When the reaction MoOCl4(g) + 2 H2O(g) → Mo(s) + 3/2 O2(g) + 4 HCl(g) is calculated with r2SCAN+rVV10//rev-vdW-DF2 (remark: this method missed its lab check, putting depositions too far uphill), the electronic energy of reaction is 8.14 eV, the Δ_rG at 200 °C, p_i = 1 bar for every gas is 6.19 eV, the Δ_rG at 300 °C, p_i = 1 bar for every gas is 5.86 eV and the Δ_rG at 400 °C, p_i = 1 bar for every gas is 5.53 eV.

We ran transition-state theory on r2SCAN+rVV10 on the reaction Al (second layer) + Ge (top layer) → Al (top layer) + Ge (second layer) (direct exchange between the top two layers; the two bonded atoms swap places directly, with no adatom or vacancy to help) on clean Si(001)-2×1, with its top layer of Ge (2.36 nm² cell) (remark: not checked against measurements) and found that its log10[k(400 °C)/s⁻¹], starting from an intermediate is 4.8, its log10[k(600 °C)/s⁻¹], starting from an intermediate is 6.9, its log10[k(800 °C)/s⁻¹], starting from an intermediate is 8.2 and its log10[k(1000 °C)/s⁻¹], starting from an intermediate is 9.0.

We ran transition-state theory on ωB97M-V//r2SCAN+rVV10 with a CCSD(T) cluster correction on the reaction Ge2H6(g) + H* → GeH3* + GeH4(g) (exchange with a surface group; the molecule's Ge atom gives one of its own H atoms to the leaving group, and takes the surface's) at a surface Si atom on strained Si₀.₅Ge₀.₅(001)-(2×1):H, lattice-matched in plane to Si (strain −2.0%) (lateral cell area of 2.36 nm²) (remark: not checked against measurements; a lower path may exist; one random arrangement of the alloy) and found that its log10 of the reaction rate per free site in s⁻¹ from the gas at 1 Torr and 400 °C is -8.7, its log10 of the reaction rate per free site in s⁻¹ from the gas at 1 Torr and 600 °C is -6.0, its log10 of the reaction rate per free site in s⁻¹ from the gas at 1 Torr and 800 °C is -4.3, its log10 of the reaction rate per free site in s⁻¹ from the gas at 1 Torr and 1000 °C is -3.1, its log10 of the surface reaction rate constant in s⁻¹, starting from the adsorbed state, at 400 °C is -1.0 and its log10 of the surface reaction rate constant in s⁻¹, starting from the adsorbed state, at 600 °C is 2.3.

When an orthorhombic (Pca2_1) Hf₀.₅Zr₀.₅O₂(001) ferroelectric capacitor with Ti-terminated TiN(111) electrodes at zero bias (8 cation planes thick, ordered alloy, rock-salt TiN strained to fit the film, abrupt single-domain model, polarization counted from cubic fluorite, with 1/2 O removed for each outermost cation at its top interface, polarized toward the top interface, planes counted from the interface that the polarization points away from) is calculated with r2SCAN+rVV10 (remark: not checked against measurements; the film became distorted at an interface), the layer-projected DOS at the Fermi energy, cation layer 7 is 0.070 per eV per cation and the layer-projected DOS at the Fermi energy, cation layer 8 is 0.40 per eV per cation.

When a single interstitial La atom in a-W₂N (relaxation started from the biggest holes in the network, averaged over sites) is calculated with RPBE on r2SCAN geometries (remark: not checked against measurements; a learned potential made the glass), the solution energy with bulk lanthanum as the reference state is -1.27 eV.

When the reaction SiBr3CH3* → SiBr3* + CH3* on Si-terminated tetragonal WSi2(112) is calculated with RPBE//rev-vdW-DF2 (remark: not checked against measurements), the energy change of the surface reaction, each species adsorbed on its own is -1.19 eV.

When [MoO₂Cl(OH)(H₂O)₂](aq) + H⁺(aq) + Cl⁻(aq) = [MoO₂Cl₂(H₂O)₂](aq) + H₂O is calculated with LC-ωPBE-D3(BJ)/SMD//B3LYP-D4 with no outer waters and a literature proton hydration energy (remark: not checked against measurements, and ωB97M-V/SMD's mean absolute error on binding constants is 8.1 log units), the logarithm of the equilibrium constant (log_10 K) at 25 °C is 6.2.

When a Zn–vacancy defect pair (ZnIn–VIn) in bixbyite In₂O₃ (charge -1, spin 1/2, on the In site with 6 O at a mean 2.18 Å and the In site with 6 O at a mean 2.19 Å, about C1 symmetry, nucleus: O with 1 O at 1.31 Å and 1 In at 2.35 Å, 1.31 Å from the atom with the most spin) is calculated with r2SCAN on HSE06 geometries (remark: in a test radical the isotropic part was over 25% off the all-electron value), the a_iso(¹⁷O) is -62.8 MHz and the ¹⁷O dipolar hyperfine coupling T (A∥ = a_iso + 2T) is -72.6 MHz.

We ran LDA on Pca2₁ Hf₀.₅Zr₀.₅O₂:N (3.12% anion-site substitution, 1.56% of O sites vacant for charge compensation) (0 GPa, Hf₁₆Zr₁₆O₆₁N₂ quasirandom supercell, single configuration, single domain, 1-axis on the long axis, 3-axis on the polarization vector as defined from cubic fluorite) (remark: not checked against measurements) and found that its C11 is 413 GPa, its C22 is 402 GPa, its C33 is 401 GPa, its C23 is 142 GPa, its C13 is 135 GPa and its C12 is 170 GPa.

We ran transition-state theory on HSE06-D3(BJ)//r2SCAN+rVV10 on the reaction RuO4 → RuO4* (in which the surface's Si-N bond parts) at a full inhibitor layer of pivalic acid (bound by tBuCOOH + NH2* → C5H9O2* + NH3; 3.4 per nm²), less one molecule per cell, on amorphous Si3N4 with 4.3 NH2 and 4.3 NH per nm² (1.16 nm² cell, gas at 10 Pa) (remark: not checked against measurements; from a constrained structure, not a true saddle; its edge-sharing tetrahedra may be unusually reactive; one patch of a glass that a learned potential made; the slab has a lower form; with estimated vibrations) and found that its log10 of the rate constant from the adsorbed state in s⁻¹ at 250 °C is -48.1.

We ran optB88-vdW//rev-vdW-DF2 on O adatom on Ru(101̄5) precovered with 8.9 O atoms per nm² (lateral cell area: 1.35 nm²) (remark: the same calculation in rev-vdW-DF2 missed its lab check on clean surfaces; the layer rearranges into a higher form than its reference, and a lower one may exist; the search may have missed a lower arrangement of the layer) and found that its energy of formation from H₂O(g) and H₂(g) is 0.54 eV and its weakening of adsorption relative to the clean surface (positive if weaker) is 1.37 eV.

When Si(nPr)(OMe)3 adsorbed on hydroxylated monoclinic HfO2(-111), with 2.3 terminal OH and 2.3 bridging OH per nm² (molecularly adsorbed at 0.76 per nm²) is calculated with r2SCAN+rVV10, the shortest bond length between an O atom of the adsorbate and an Hf atom of the surface is 2.14 Å, the shortest bond length between an Si atom of the adsorbate and an O atom of the surface is 1.73 Å, the closest H···O hydrogen-bonding contact, surface O-H as donor is 1.64 Å, the largest adsorption-induced change in Si-O bond length is 0.221 Å and the largest adsorption-induced change in Si-C bond length is 0.039 Å.

We ran harmonic transition-state theory on RPBE//rev-vdW-DF2 on the reaction MoH2Cp2* + H* → MoHCp2* + H2* on Si-terminated hexagonal MoSi2(10-11) (remark: the surface itself rearranges) and found that its log10(k_rev/s⁻¹) at 300 °C, per site at unit coverages is 6.1.

When a layer of atomic H on the Si-terminated CoSi2(111) surface (H coverage of 10.1 atoms/nm²) is calculated with RPBE on rescaled rev-vdW-DF2 geometries (remark: the same calculation in rev-vdW-DF2 missed its lab check on pure metals; the thin clean slab is slightly more stable with its upper planes slid), the mean adsorption energy per H atom (H taken from gaseous ½ H2, negative if exothermic) is -0.17 eV.

When Cu on Zn's site next to interstitial H in wurtzite ZnO [P63mc] (in its lowest form at each charge) is calculated with r²SCAN (remark: not checked against measurements), the defect relaxation volume in charge state +1 at E_F = E_VBM is 8.0 Å3, the relaxation volume in charge state +1 with the Fermi level at the conduction band minimum is 9.6 Å3, the rate of change of the formation energy with equibiaxial tensile strain in (001), charge +1, Fermi level at the top of the valence band is -140 meV/%, the minimum ∂E_form/∂ε over orientations, uniaxial tension along [100] with lateral relaxation, charge state +1, Fermi level at E_v is -37 meV/% and the maximum strain derivative of the defect formation energy over orientations, uniaxial tension along [100], charge state +1, Fermi level at the VBM is -37 meV/%.

When theta-Ga₂Cu is calculated with r2SCAN + Boltzmann transport with electron-phonon scattering (remark: this method missed its lab check), the phonon-limited electrical resistivity along a at 295 K is 6.41 micro-ohm cm, the ρ_ph along the c axis at 295 K is 9.34 micro-ohm cm, the phonon-limited resistivity 3/Tr(σ) at 295 K is 7.15 micro-ohm cm and the EMFP at 295 K (ρλ product / phonon-limited resistivity) is 14.0 nm.